Simulation summary

## amorphous SiO2 with 4.1×10¹⁴ OH/cm², reaction [C8H10O2Si]H* + RuO4 → [C8H10O2Si]ORuO2(OH)* at a full inhibitor layer of trimethoxy(phenyl)silane (bound by SiPh(OMe)3 + H* → SiC8H11O2* + CH4O; 2.1 per nm²), less one molecule per cell,, in-plane cell area 1.45 nm², pressure of the gas 10 Pa
transition-state theory on HSE06-D3(BJ)//r²SCAN+rVV10 results
remark: not checked against measurements; a lower path may exist; its electronic state is in doubt; one patch of a glass that a learned potential made; the reference layer relaxed to a lower form; the slab has a lower form; with estimated vibrations
Arrhenius activation energy of the reaction from the adsorbed state (250 °C): 1.04 eV
log10 of the rate constant of the reaction from the adsorbed state in s⁻¹ (250 °C): 1.7
log10 of the reverse rate constant in s⁻¹ (250 °C): -14.0
log10 of the reaction probability per collision (250 °C): -8.3

## clean (110) facet of W, reaction Ru(EtCp)2 → C14H17Ru* + H* (by C-H scission; Ru(EtCp)2 = bis(ethylcyclopentadienyl)ruthenium) at a full inhibitor layer of acetylacetone (enol) (bound by Hacac → C5H7O2* + ½ H2; 2.7 per nm²), in-plane cell area 1.48 nm², pressure of the gas 10 Pa
transition-state theory on optB88-vdW//r²SCAN+rVV10 results
remark: not checked against measurements; an unconfirmed saddle; with estimated vibrations
Arrhenius activation energy of the reaction from the adsorbed state (250 °C): 1.80 eV
log10 of the rate constant of the reaction from the adsorbed state in s⁻¹ (250 °C): -4.7
log10 of the reverse rate constant in s⁻¹ (250 °C): 9.3
log10 of the reaction probability per collision (250 °C): -14.8

## amorphous Si3N4 with 4.3 NH2 and 4.3 NH per nm², reaction N-H* + Hf(NMe2)4 → N-Hf(NMe2)3* + HNMe2 (Hf(NMe2)4 = tetrakis(dimethylamido)hafnium) at a full inhibitor layer of HCOOH (bound by HCOOH + NH2* → CHO2* + NH3; 4.3 per nm²), less one molecule per cell,, 1.16 nm² cell, gas at 10 Pa
transition-state theory on optB88-vdW//r²SCAN+rVV10 results
remark: not checked against measurements; an unconfirmed saddle; its edge-sharing tetrahedra may be unusually reactive; one patch of a glass that a learned potential made; the slab has a lower form; with estimated vibrations
Arrhenius activation energy of the reaction from the adsorbed state (250 °C): 0.73 eV
log10 of the rate constant of the reaction from the adsorbed state in s⁻¹ (250 °C): 6.1
log10 of the reverse rate constant in s⁻¹ (250 °C): 8.1
log10 of the reaction probability per collision (250 °C): -4.9

## bare Ru(0001), reaction AlEt3 → AlEt2* + Et* (AlEt3 = triethylaluminium) at a full inhibitor layer of (dimethylamino)trimethylsilane (bound by SiMe3(NMe2) → SiC5H14N* + ½ H2; 1.9 per nm²), 1.57 nm² cell, gas at 10 Pa
transition-state theory on r²SCAN+rVV10 results
remark: not checked against measurements; from a constrained structure, not a true saddle; the inhibitors move aside, over an unknown barrier; the top may be a constrained point on the way into the layer; with estimated vibrations
Arrhenius activation energy of the reaction from the adsorbed state (250 °C): 0.99 eV
log10 of the prefactor of the reaction from the adsorbed state in s⁻¹ (250 °C): 14.4
log10 of the rate constant of the reaction from the adsorbed state in s⁻¹ (250 °C): 4.9
log10 of the reverse rate constant in s⁻¹ (250 °C): -0.3
log10 of the forward rate per site in s⁻¹, ignoring the reverse reaction (250 °C): -1.7

## bare Cu(111), reaction Hf(NMe2)4 → C8H23HfN4* + H* (by C-H scission; Hf(NMe2)4 = tetrakis(dimethylamido)hafnium) at a full inhibitor layer of thiophene (bound by thiophene → C4H3S* + ½ H2; 4.7 per nm²), less one molecule per cell,, 1.48 nm² cell, gas at 10 Pa
transition-state theory on r²SCAN+rVV10 results
remark: not checked against measurements; with estimated vibrations
Arrhenius activation energy of the reaction from the adsorbed state (250 °C): 1.23 eV
log10 of the prefactor of the reaction from the adsorbed state in s⁻¹ (250 °C): 9.9
log10 of the rate constant of the reaction from the adsorbed state in s⁻¹ (250 °C): -2.0
log10 of the reaction probability per collision (250 °C): -13.8

## amorphous Al2O3 with 7.2×10¹⁴ OH/cm², reaction [C2H3O2]* + MoCp2H2 → H* + [C2H3O2]MoH(C5H5)2* (MoCp2H2 = bis(cyclopentadienyl)dihydridomolybdenum) at a full inhibitor layer of acetic acid (bound by AcOH + OH* → C2H3O2* + H2O; 5.4 per nm²), in-plane cell area 1.11 nm², pressure of the gas 10 Pa
transition-state theory on HSE06-D3(BJ)//r²SCAN+rVV10 results
remark: not checked against measurements; a higher saddle may lie on the way; an unconfirmed saddle; one patch of a glass that a learned potential made; other bonds change too; the reference layer relaxed to a lower form; the slab has a lower form; with estimated vibrations
Arrhenius activation energy of the reaction from the adsorbed state (250 °C): 3.55 eV
log10 of the rate constant of the reaction from the adsorbed state in s⁻¹ (250 °C): -21.9
log10 of the reverse rate constant in s⁻¹ (250 °C): -2.3
log10 of the forward rate per site in s⁻¹, ignoring the reverse reaction (250 °C): -29.6